{"compound": "In2SnS", "space_group": "I-42d", "system": "point defect Sb_Sn, sublattice concentration 1/8", "method": "DFT-PBEsol", "ΔE_sub [eV]": 0.09}